Computed values

PBEsol gives a B2 AgSc(110) slab (7.2 Å thick) a mean distance to the closest neighbouring atom of 2.857 Å, a film thickness measured between the outermost atomic centers of 4.758 Å and a closest atom–atom distance of 2.794 Å.

PBEsol predicts that a bcc Fe(001) slab (Im-3m) (11.2 Å thick) has a mean distance to the closest neighbouring atom of 2.408 Å and a closest atom–atom distance of 2.404 Å.

PBE+D3(BJ) gives an atomically thin sheet of In2TeSe (R3m) (2 layers thick) a mean distance to the closest neighbouring atom of 2.752 Å, a thickness between the outermost atoms of 13.99 Å and an average interlayer distance d of 8.510 Å.

PBEsol predicts that the (11-20) surface of GaAlAsSb (R3m) (6.3 Å film) has a mean distance to the closest neighbouring atom of 2.508 Å, a film thickness measured between the outermost atomic centers of 4.919 Å and a closest atom–atom distance of 2.436 Å.

r2SCAN predicts that a Ga6P3Sb2As(100) slab (C2) (18.4 Å thick) has a mean distance to the closest neighbouring atom of 2.419 Å, a film thickness measured between the outermost atomic centers of 16.97 Å and a closest atom–atom distance of 2.326 Å.

PBE predicts that the (001) surface of LuN (Fm-3m) (11.9 Å film) has a mean distance to the closest neighbouring atom of 2.301 Å, a film thickness measured between the outermost atomic centers of 9.336 Å and a closest atom–atom distance of 2.281 Å.

PBE predicts that a film, in (11-20) orientation, of Sc2Al (around 7 angstroms thick, outermost scandium swapped out for calcium) has a mean distance to the closest neighbouring atom of 2.902 Å, a thickness between the outermost atoms of 6.060 Å and a separation between a replacement atom and the closest atom in the rest of the thin film of 3.029 Å.

PBE+D3(BJ) predicts that an atomically thin sheet of Fe2SSe (P4mm) (5 layers thick) (remark: doubtful) has a mean distance to the closest neighbouring atom of 2.188 Å, a thickness between the outermost atoms of 23.04 Å and an average interlayer distance d of 5.108 Å.

PBEsol gives a (10-10) film of Pd (about 9 Å thick, with Ru for the outermost Pd) a mean distance to the closest neighbouring atom of 2.627 Å, a thickness between the outermost atoms of 6.847 Å and a separation between a replacement atom and the closest atom in the rest of the thin film of 2.627 Å.

LDA predicts that an atomically thin sheet of Fe4Se3S has a mean distance to the closest neighbouring atom of 2.174 Å, a thickness between the outermost atoms of 2.750 Å, an a of 5.058 Å, an average distance d_avg from S to the 4 nearest atoms of 2.120 Å and an average distance d_avg from Se to the 4 nearest atoms of 2.263 Å.

PBE+D3(BJ) gives an atomically thin sheet of WMoS2Te2 (Pm) (2 layers thick) a mean distance to the closest neighbouring atom of 2.522 Å, a thickness between the outermost atoms of 10.30 Å and an average interlayer distance d of 6.220 Å.

PBE gives a SnO2(0001) slab (P3221) (6.4 Å thick) a mean distance to the closest neighbouring atom of 2.000 Å, a film thickness measured between the outermost atomic centers of 2.993 Å and a closest atom–atom distance of 1.948 Å.

PBE gives the (101) surface of SrFe2As2 (I4/mmm) (11.3 Å film) (remark: doubtful) a mean distance to the closest neighbouring atom of 2.485 Å, a film thickness measured between the outermost atomic centers of 10.26 Å and a closest atom–atom distance of 2.263 Å.

PBEsol gives a rutile TiO2(100) slab (P42/mnm) (6.9 Å thick) a mean distance to the closest neighbouring atom of 1.871 Å, a film thickness measured between the outermost atomic centers of 6.470 Å and a closest atom–atom distance of 1.844 Å.

PBEsol predicts that an Au2Ag(11-20) slab (P-3m1) (5.8 Å thick) has a mean distance to the closest neighbouring atom of 2.754 Å, a film thickness measured between the outermost atomic centers of 4.220 Å and a closest atom–atom distance of 2.750 Å.

PBE+D3(BJ) predicts that an atomically thin sheet of 1T-TaS2 (P-3m1) (3 layers thick) has a mean distance to the closest neighbouring atom of 2.467 Å, a thickness between the outermost atoms of 14.66 Å and an average interlayer distance d of 5.783 Å.

LDA predicts that a Si2CGe(11-20) slab (P3m1) (6.8 Å thick) has a mean distance to the closest neighbouring atom of 2.030 Å, a film thickness measured between the outermost atomic centers of 6.789 Å and a closest atom–atom distance of 1.762 Å.

PBE predicts that the (11-20) surface of γ-MoC (P-6m2) (8.7 Å film) has a mean distance to the closest neighbouring atom of 2.128 Å, a film thickness measured between the outermost atomic centers of 7.103 Å and a closest atom–atom distance of 2.030 Å.

PBE predicts that a HfZrN2(010) slab (C2/m) (7.9 Å thick) has a mean distance to the closest neighbouring atom of 2.172 Å, a film thickness measured between the outermost atomic centers of 6.243 Å and a closest atom–atom distance of 2.072 Å.

PBEsol predicts that a Mn2PAs(010) slab (Pmc21) (5.9 Å thick) has a mean distance to the closest neighbouring atom of 2.249 Å, a film thickness measured between the outermost atomic centers of 4.758 Å and a closest atom–atom distance of 2.170 Å.

PBE gives the (10-10) surface of wurtzite ZnTe (P63mc) (11.3 Å film) a mean distance to the closest neighbouring atom of 2.624 Å, a film thickness measured between the outermost atomic centers of 9.271 Å and a closest atom–atom distance of 2.553 Å.

PBEsol gives a SnS(010) slab (Pnma) (8.0 Å thick) a mean distance to the closest neighbouring atom of 2.563 Å, a film thickness measured between the outermost atomic centers of 5.920 Å and a closest atom–atom distance of 2.518 Å.

PBEsol predicts that a TiCd(100) slab (P4/nmm) (8.6 Å thick) has a mean distance to the closest neighbouring atom of 2.759 Å, a film thickness measured between the outermost atomic centers of 6.828 Å and a closest atom–atom distance of 2.651 Å.

PBEsol predicts that an AgCu2Al3O6(100) slab (C2/m) (12.9 Å thick) has a mean distance to the closest neighbouring atom of 1.845 Å, a film thickness measured between the outermost atomic centers of 12.40 Å and a closest atom–atom distance of 1.690 Å.